Computed values

tetragonal ordered Na₀.₂Li₀.₈Mg₀.₈Zn₁.₂AlTe₄ (I4̄, #82) by derived from HSE06, and from the study of doping limits (r²SCAN, against HSE06's band edges) → width of the Fermi-level window between the doping limits 0.68 eV
orthorhombic UV₂O₈ (Pnma, #62) by HSE06 → calculated smallest direct gap 3.92 eV
orthorhombic Zr₂MoBCN (Cmcm, #63) by r2SCAN → rigidity modulus 184 GPa, elastic modulus 448 GPa
tetragonal TiRu₄AlGe₂ (I4/mmm, #139) by r2SCAN → rigidity modulus 111 GPa, elastic modulus 290 GPa
orthorhombic Mg₅Zn₂AlSbTe₇ (Pmm2, #25) by derived from a search for surface states (r²SCAN+rVV10) → bulk bandgap retention at the surface with a semilocal functional 96 %
trigonal LiPtSb₂ (P3̄m1, #164), (101̄1) face by r2SCAN → WF 4.02 eV
monoclinic Y₆N₅ (C2/m, #12) by r2SCAN → enthalpy of formation -1.77 eV/atom
TiMoBC (Cmcm), dilute Cu solute by r2SCAN → enthalpy of dissolution per Cu atom 1.92 eV, copper solution energy E_sol at saturation 1.92 eV, Cu solute misfit volume ΔV 7.5 Å^3, solution enthalpy difference (at saturation minus from the element) 0.00 eV
orthorhombic Ru₂AlB₂ (Cmmm, #65) by r2SCAN → magnetic moment per atom 0.00 μB/atom
tetragonal CoOs₂Au₃Al₄ (P4/nmm, #129) by r2SCAN → crystal density 13.19 g/cm3, energy relative to the most stable decomposition products 19 meV/atom, energy of cohesion 4.93 eV/atom, D(EF) 0.29 per eV per atom
triclinic Sm₃Sc(HO₂)(SeO₄)₄(OH)₃·4H₂O (P1, #1) by r²SCAN+rVV10 → cell volume per atom 10.9 Å3/atom
orthorhombic BiV₃O₉ (C222₁, #20) by r²SCAN+rVV10 → magnetic moment per atom 0.00 μB/atom
orthorhombic Th₅Be₄Ga₂Ge₂Si₃ (Cmcm, #63) by r2SCAN → crystal density 8.32 g/cm3, energy relative to the most stable decomposition products 64 meV/atom, energy of cohesion 5.12 eV/atom, D(EF) 0.40 per eV per atom
trigonal Pt₃Rh₄Se₁₃ (P3̄, #147) by r²SCAN+rVV10 → magnetic moment per atom 0.00 μB/atom
rhombohedral Lu₂Mg₂NiCuBi₄ (R3m, #160), (011̄8) face by r2SCAN → adsorption energy of the undissociated H₂ molecule with the r²SCAN meta-GGA -0.62 eV
Ac3BiSc2S6 (Cmc21) by HSE06 → calculated smallest direct gap 0.97 eV, calculated fundamental gap including spin–orbit effects 0.58 eV